{"compound": "tetragonal RbCu₄Bi₃", "space_group": "P4/mmm", "method": "r2SCAN", "remark": "doubtful", "electronic DOS in a window of about ±0.2 eV centered on the Fermi energy [states/eV per atom]": 0.261}
{"compound": "tetragonal BaIrPb", "space_group": "P4/nmm", "system": "at a pressure of 4 GPa", "method": "r2SCAN", "electronic DOS in a window of about ±0.2 eV centered on the Fermi energy [states/eV per atom]": 0.684}
{"compound": "tetragonal MgYPd₅AsP", "space_group": "P4mm", "method": "r2SCAN", "electronic DOS in a window of about ±0.2 eV centered on the Fermi energy [states/eV per atom]": 0.235}
{"compound": "orthorhombic CoNiB₂", "space_group": "Pmc2₁", "method": "HSEsol", "electronic DOS in a window of about ±0.2 eV centered on the Fermi energy [states/eV per atom]": 0.400}
{"compound": "tetragonal Nb₂MoRu", "space_group": "P4/mmm", "system": "same cell size and shape as Nb₂MoCo", "method": "r2SCAN", "electronic DOS in a window of about ±0.2 eV centered on the Fermi energy [states/eV per atom]": 0.418}
{"compound": "trigonal TiCo₂NiSi₅", "space_group": "P3m1", "system": "+1.6% [112̄0] uniaxial strain", "method": "SCAN", "electronic DOS in a window of about ±0.2 eV centered on the Fermi energy [states/eV per atom]": 0.354, "E_strained − E_unstrained [meV per atom]": 2.325, "σ_uniaxial (tensile > 0) [GPa]": 3.411}
{"compound": "ScPt5As", "space_group": "P4/mmm", "method": "OFR2", "electronic DOS in a window of about ±0.2 eV centered on the Fermi energy [states/eV per atom]": 0.211}
{"compound": "rhombohedral TiV₂C₂", "space_group": "R3̄m", "method": "BEEF-vdW", "electronic DOS in a window of about ±0.2 eV centered on the Fermi energy [states/eV per atom]": 0.374}